Calculated properties

Q: What does r2SCAN give for Cu(Cr) Σ11 (113)/[1-10] symmetric tilt grain boundary, fcc Cu host with Cr at the boundary (most favorable segregation site, 1 solute per 0.85 nm²)?
A: The distance from the Cr solute to the nearest Cu atom is 2.57 Å, the Cr solute charge from Bader analysis is 0.75 e, the Hirshfeld magnetic moment of the Cr solute is 3.52 μ_B and the Voronoi atomic volume of segregated Cr is 12.7 Å^3.